Within HSE06-D3(BJ)//r2SCAN+rVV10, the reaction Ga(SCH3)2* + CH3SH(g) → Ga(SCH3)3* + H* (on O) at a top Ga atom (originally bonded to 3 O) on adsorbate-free β-Ga$_{2}$O$_{3}$(010) (periodic surface cell, 1.37 nm² in area) (remark: not checked against measurements; a state may be metastable; the surface is metastable, as it has a lower form) is found to have a ΔE$_{rxn}$ for the ligand-uptake step of -1.44 eV.
Within r2SCAN + T-matrix and Boltzmann transport, Al on Zn's site in ZnTe (space group F-43m) (charge +1, no free-carrier scattering, 1e20 defects/cm³) (remark: this method missed its lab check on dopants that give free carriers; the defect's scattering is probably a little low) is found to have a relative lowering of the 300 K lattice thermal conductivity of 9.8 % and a Δ(1/κ) at 300 K of 6.0 m K/kW.
Within PBE0-D3(BJ)//ωB97X-D3(BJ), the gas-phase ligand exchange TaH3Cp2 + SiH2Cl2 → TaH2Cp2Cl + SiH3Cl (remark: not checked against measurements) is found to have an enthalpy of reaction at 298 K of 10.3 kJ/mol.
Within rev-vdW-DF2, the C54 TiSi$_{2}$(001)/bilayer-graphene coincidence interface with Ru at a substitutional Ti site (1 solute per 0.59 nm², 1:4 surface-cell match, 0.1° rotation, graphene strained -2.8% and -3.4%, a < b < c setting) (remark: not checked against measurements; an idealized interface, with no sites tried inside the graphene) is found to have a segregation energy at the most stable site, relative to a substitutional site in bulk TiSi$_{2}$ (negative = favorable segregation) of -0.35 eV.
Cd on Ga's site next to F on N's site in wurtzite GaN (space group P63mc) (charge +1, atom: F with 3 Ga at 2.12 to 2.18 Å and 1 Cd at 2.39 Å, part of the defect) was studied in PBEsol ΔSCF on r2SCAN geometries (remark: such values missed their lab check, which had only other elements), where its F 1s binding energy minus that of fluorine substituting for nitrogen in charge state +2 equals -0.37 eV.
Within PBEsol, P21/c ZrO$_{2}$ with 6.25% of the cations replaced by Eu, charge-balanced by O vacancies at 1.56% site concentration (fully relaxed, single Zr$_{30}$Eu$_{2}$O$_{63}$ SQS) (remark: not checked against measurements) is found to have a short lattice constant of the pseudocubic cell of 5.170 angstrom, a length of the middle pseudocubic axis of 5.219 angstrom and a largest pseudocubic lattice parameter of 5.330 angstrom.
Pb on Zn's site in zinc-blende ZnSe (space group F-43m) (net spin 1 μB at charge +1 and 0 μB at charge 0) was studied in r²SCAN (remark: such values missed their lab check), where its PL FWHM (0 K, electron capture, initial charge +1) equals 0.19 eV and its luminescence band width at 0 K for capture of a hole by the defect with charge 0 equals 0.17 eV.
HfO$_{2}$ (polar orthorhombic Pca2₁) doped with La on 6.25% of the cation sublattice and charge-balanced by vacancies on 1.56% of O sites (film orientation (001), +3% biaxial strain, single quasi-random Hf$_{30}$La$_{2}$O$_{63}$ supercell, lowest unconstrained path located for switching 32 formula units) was studied in r2SCAN+rVV10, where its V‡ per cation site equals 35.48 Å^3 and its calculated bandgap (at the transition state) equals 4.0 eV.
Within HSE06, an Al–Cl defect pair (AlZr–ClO) in baddeleyite (zirconium(IV) oxide) (most favourable atomic arrangement for each defect charge) (remark: not checked against measurements) is found to have a (0/−1) thermodynamic transition level above the valence band edge of 5.11 eV, a pressure coefficient of the (0/-1) charge transition level with respect to the valence band edge of 8 meV/GPa and a linear pressure coefficient of E$_{CBM}$ − ε(0/-1) of -12 meV/GPa.
Within rev-vdW-DF2, an ordered monolayer of the phosphonic acid C7H9O3P (R-PO(OH)2 → RPO3H* + ½ H2, R = benzyl) on bare Pt(111) (4.28 molecules per nm², 2 per cell) (remark: this kind of calculation missed its lab check; such changes were mostly too negative) is found to have a WF shift vs. uncoated substrate of -1.84 eV.
Within optB88-vdW on rev-vdW-DF2 geometries, an ordered monolayer of the thiol C7H8S (R-SH → RS* + ½ H2, R = benzyl) on pristine (110) facet of Mo (3.58 molecules/nm², 1 per cell) (remark: not checked against measurements) is found to have an energy of reaction per attached molecule starting from the unfunctionalised substrate and the gas (negative if downhill) of -3.02 eV.
A C atom (bonded to 2 H, N and C; one of 2 alike) of intact adsorbed HNEt2 on hydroxylated m-HfO$_{2}$($\bar{1}$11) with terminal and bridging OH coverages of 2.3 and 2.3 nm⁻² (surface coverage 0.76 nm⁻²) was studied in r2SCAN ΔSCF on r2SCAN+rVV10 geometries (remark: its lab check passed, but had no case like this), where its C 1s BE (vs. E$_{vac}$ of the adsorbate-free surface, one-point calibration to experiment) equals 290.72 eV.
an extra N atom in amorphous Ta4N (in one cell, at the highest saddle of the easiest endless path, with nearby atoms Ta 1.98, Ta 1.99, Ta 2.04, Ta 2.08 Å away) was studied in r²SCAN (remark: a learned potential made the glass), where its Bader charge on N equals -1.60 e, its partial atomic volume Ω_N (rough estimate) equals 8.8 Å^3 and its largest displacement of any host atom (here Ta) equals 0.41 angstrom.
Nb on the Mg site (NbMg) in ordered Mg$_{0.5}$Zn$_{0.5}$O (space group Pmc2$_{1}$) (chemically ordered alloy) was studied in r2SCAN with HSE06 band edges (remark: a further charge may be stable), where its highest stable charge state equals 3 e and its lowest thermodynamically stable charge state equals 0.00 e.
Within RPBE ΔSCF on r2SCAN+rVV10 geometries, an F atom (bonded to C; F-C 1.34 Å; one of 2 alike) of intact adsorbed hexafluoroacetylacetone (enol) on clean (001)-oriented C54 TiSi$_{2}$ surface (surface coverage 0.64 nm⁻²) (remark: not checked against measurements; the thin slab distorts; the surface is metastable, as it has a lower form) is found to have a core-level F 1s binding-energy shift (relative to F bonded to C in gaseous Hhfac, a mean over 3 such atoms, after adding the adsorbate-free surface's work function) of -2.05 eV.
A freestanding 0.39-nm-thick (010)-oriented thin film of Cu$_{3}$Al (space group Pmmn) (3-layer slab with symmetric mixed Al/Cu termination, a shorter than b) was studied in r²SCAN, where its relaxed interlayer distance between layers 1 and 2 from the top equals 1.233 angstrom and its relaxed interlayer distance between layers 2 and 3 from the top equals 1.233 angstrom.